Computed values

Compound & Space group & System & Functional & Result \\
\hline
Li2Zr5O2 & R3m & - & a learned potential, on slabs that it relaxed and DFT didn't & mean surface energy of the equilibrium shape, from slabs that a learned potential relaxed and DFT didn't 0.57 J/m²; share of the equilibrium shape on its main form of face, from slabs that a learned potential relaxed and DFT didn't 78 %; flatness of the equilibrium shape, from slabs that a learned potential relaxed and DFT didn't 6.24; elongation of the equilibrium shape, from slabs that a learned potential relaxed and DFT didn't 1; sphericity of the equilibrium shape, from slabs that a learned potential relaxed and DFT didn't 0.56 \\
Na$_2$CaSi$_3$B$_3$ & P6$_3$/mcm, #193 & face: (0 0 1) & a learned potential, on slabs that it relaxed and DFT didn't & mean surface energy of the equilibrium shape, from slabs that a learned potential relaxed and DFT didn't 1.37 J/m²; share of the equilibrium shape on its main form of face, from slabs that a learned potential relaxed and DFT didn't 28 %; flatness of the equilibrium shape, from slabs that a learned potential relaxed and DFT didn't 1.44; elongation of the equilibrium shape, from slabs that a learned potential relaxed and DFT didn't 1; sphericity of the equilibrium shape, from slabs that a learned potential relaxed and DFT didn't 0.94; share of the equilibrium shape on {001}, from slabs that a learned potential relaxed and DFT didn't 28 % \\
MoZn & Amm2, #38 & - & a learned potential, on slabs that it relaxed and DFT didn't & mean surface energy of the equilibrium shape, from slabs that a learned potential relaxed and DFT didn't 1.77 J/m²; share of the equilibrium shape on its main form of face, from slabs that a learned potential relaxed and DFT didn't 41 %; flatness of the equilibrium shape, from slabs that a learned potential relaxed and DFT didn't 1.8; elongation of the equilibrium shape, from slabs that a learned potential relaxed and DFT didn't 1.02; sphericity of the equilibrium shape, from slabs that a learned potential relaxed and DFT didn't 0.88 \\
Ti$_4$Ge$_4$Sb$_3$Te & P4/nmm, #129 & - & a learned potential, on slabs that it relaxed and DFT didn't & mean surface energy of the equilibrium shape, from slabs that a learned potential relaxed and DFT didn't 0.71 J/m²; share of the equilibrium shape on its main form of face, from slabs that a learned potential relaxed and DFT didn't 64 %; flatness of the equilibrium shape, from slabs that a learned potential relaxed and DFT didn't 3.77; elongation of the equilibrium shape, from slabs that a learned potential relaxed and DFT didn't 1; sphericity of the equilibrium shape, from slabs that a learned potential relaxed and DFT didn't 0.70 \\
TiHg$_2$ & P6$_3$/mmc, #194 & face: (0 0 1) & a learned potential, on slabs that it relaxed and DFT didn't & mean surface energy of the equilibrium shape, from slabs that a learned potential relaxed and DFT didn't 0.97 J/m²; share of the equilibrium shape on its main form of face, from slabs that a learned potential relaxed and DFT didn't 48 %; flatness of the equilibrium shape, from slabs that a learned potential relaxed and DFT didn't 1; elongation of the equilibrium shape, from slabs that a learned potential relaxed and DFT didn't 1.25; sphericity of the equilibrium shape, from slabs that a learned potential relaxed and DFT didn't 0.93; share of the equilibrium shape on {001}, from slabs that a learned potential relaxed and DFT didn't 16 % \\
La$_3$In$_2$Ga$_3$O$_{12}$ & Ia-3d, #230 & - & a learned potential, on slabs that it relaxed and DFT didn't & mean surface energy of the equilibrium shape, from slabs that a learned potential relaxed and DFT didn't 1.65 J/m²; share of the equilibrium shape on its main form of face, from slabs that a learned potential relaxed and DFT didn't 51 %; flatness of the equilibrium shape, from slabs that a learned potential relaxed and DFT didn't 1; elongation of the equilibrium shape, from slabs that a learned potential relaxed and DFT didn't 1; sphericity of the equilibrium shape, from slabs that a learned potential relaxed and DFT didn't 0.97 \\
K2Si4O9 & I-4 & - & a learned potential, on slabs that it relaxed and DFT didn't & mean surface energy of the equilibrium shape, from slabs that a learned potential relaxed and DFT didn't 0.49 J/m²; share of the equilibrium shape on its main form of face, from slabs that a learned potential relaxed and DFT didn't 86 %; flatness of the equilibrium shape, from slabs that a learned potential relaxed and DFT didn't 1; elongation of the equilibrium shape, from slabs that a learned potential relaxed and DFT didn't 3.8; sphericity of the equilibrium shape, from slabs that a learned potential relaxed and DFT didn't 0.71 \\
Li$_2$Ir & P6$_3$/mmc, #194 & face: (0 0 1) & a learned potential, on slabs that it relaxed and DFT didn't & mean surface energy of the equilibrium shape, from slabs that a learned potential relaxed and DFT didn't 1.13 J/m²; share of the equilibrium shape on its main form of face, from slabs that a learned potential relaxed and DFT didn't 24 %; flatness of the equilibrium shape, from slabs that a learned potential relaxed and DFT didn't 1.33; elongation of the equilibrium shape, from slabs that a learned potential relaxed and DFT didn't 1; sphericity of the equilibrium shape, from slabs that a learned potential relaxed and DFT didn't 0.95; share of the equilibrium shape on {001}, from slabs that a learned potential relaxed and DFT didn't 24 % \\
α-quartz silicon(IV) oxide & - & face: (0 0 1) & a learned potential, on slabs that it relaxed and DFT didn't & mean surface energy of the equilibrium shape, from slabs that a learned potential relaxed and DFT didn't 1.34 J/m²; share of the equilibrium shape on its main form of face, from slabs that a learned potential relaxed and DFT didn't 100 %; flatness of the equilibrium shape, from slabs that a learned potential relaxed and DFT didn't 1.11; elongation of the equilibrium shape, from slabs that a learned potential relaxed and DFT didn't 1; sphericity of the equilibrium shape, from slabs that a learned potential relaxed and DFT didn't 0.80; share of the equilibrium shape on {001}, from slabs that a learned potential relaxed and DFT didn't 0.00 % \\
R-diniobium pentoxide & - & - & a learned potential, on slabs that it relaxed and DFT didn't & mean surface energy of the equilibrium shape, from slabs that a learned potential relaxed and DFT didn't 0.88 J/m²; share of the equilibrium shape on its main form of face, from slabs that a learned potential relaxed and DFT didn't 26 %; flatness of the equilibrium shape, from slabs that a learned potential relaxed and DFT didn't 1.3; elongation of the equilibrium shape, from slabs that a learned potential relaxed and DFT didn't 1.17; sphericity of the equilibrium shape, from slabs that a learned potential relaxed and DFT didn't 0.91 \\
KTi3Sb4Te & P6/mmm & - & a learned potential, on slabs that it relaxed and DFT didn't & mean surface energy of the equilibrium shape, from slabs that a learned potential relaxed and DFT didn't 0.45 J/m²; share of the equilibrium shape on its main form of face, from slabs that a learned potential relaxed and DFT didn't 53 %; flatness of the equilibrium shape, from slabs that a learned potential relaxed and DFT didn't 2.88; elongation of the equilibrium shape, from slabs that a learned potential relaxed and DFT didn't 1; sphericity of the equilibrium shape, from slabs that a learned potential relaxed and DFT didn't 0.78 \\
Mn$_8$Si$_3$Sb$_3$ & Fmm2, #42 & - & a learned potential, on slabs that it relaxed and DFT didn't & mean surface energy of the equilibrium shape, from slabs that a learned potential relaxed and DFT didn't 1.20 J/m²; share of the equilibrium shape on its main form of face, from slabs that a learned potential relaxed and DFT didn't 18 %; flatness of the equilibrium shape, from slabs that a learned potential relaxed and DFT didn't 1.12; elongation of the equilibrium shape, from slabs that a learned potential relaxed and DFT didn't 1.01; sphericity of the equilibrium shape, from slabs that a learned potential relaxed and DFT didn't 0.96 \\
CaScSb & P4/nmm & - & a learned potential, on slabs that it relaxed and DFT didn't & mean surface energy of the equilibrium shape, from slabs that a learned potential relaxed and DFT didn't 0.80 J/m²; share of the equilibrium shape on its main form of face, from slabs that a learned potential relaxed and DFT didn't 48 %; flatness of the equilibrium shape, from slabs that a learned potential relaxed and DFT didn't 1.51; elongation of the equilibrium shape, from slabs that a learned potential relaxed and DFT didn't 1; sphericity of the equilibrium shape, from slabs that a learned potential relaxed and DFT didn't 0.89 \\
pyrochlore yttrium dititanate & - & - & a learned potential, on slabs that it relaxed and DFT didn't & mean surface energy of the equilibrium shape, from slabs that a learned potential relaxed and DFT didn't 1.47 J/m²; share of the equilibrium shape on its main form of face, from slabs that a learned potential relaxed and DFT didn't 99 %; flatness of the equilibrium shape, from slabs that a learned potential relaxed and DFT didn't 1; elongation of the equilibrium shape, from slabs that a learned potential relaxed and DFT didn't 1; sphericity of the equilibrium shape, from slabs that a learned potential relaxed and DFT didn't 0.93 \\
Ta$_{20}$Si$_{13}$ & C2/c, #15 & - & a learned potential, on slabs that it relaxed and DFT didn't & mean surface energy of the equilibrium shape, from slabs that a learned potential relaxed and DFT didn't 2.58 J/m²; share of the equilibrium shape on its main form of face, from slabs that a learned potential relaxed and DFT didn't 24 %; flatness of the equilibrium shape, from slabs that a learned potential relaxed and DFT didn't 1.32; elongation of the equilibrium shape, from slabs that a learned potential relaxed and DFT didn't 1.01; sphericity of the equilibrium shape, from slabs that a learned potential relaxed and DFT didn't 0.95 \\
Ga$_4$Si$_3$P$_3$N$_{13}$ & P-43n, #218 & - & a learned potential, on slabs that it relaxed and DFT didn't & mean surface energy of the equilibrium shape, from slabs that a learned potential relaxed and DFT didn't 2.48 J/m²; share of the equilibrium shape on its main form of face, from slabs that a learned potential relaxed and DFT didn't 64 %; flatness of the equilibrium shape, from slabs that a learned potential relaxed and DFT didn't 1; elongation of the equilibrium shape, from slabs that a learned potential relaxed and DFT didn't 1; sphericity of the equilibrium shape, from slabs that a learned potential relaxed and DFT didn't 0.97 \\